First-principles data

1. rhombohedral GaYO₃ (space group #161): WC mh* (harmonic average over directions) 2.423 m₀
2. monoclinic ScY₃Si₆N₈O₆ (space group #8): DFT-LDA mh* (harmonic average over directions) 1.455 m₀
3. rhombohedral ordered In₀.₅Ga₀.₅S (space group #160), 2D sheet, 2 layers: DFT (PBEsol) mh* (harmonic average over directions) 3.974 m₀
4. monoclinic Ti₄N₄SO (space group #8): PBEsol+U mh* (harmonic average over directions) 3.078 m₀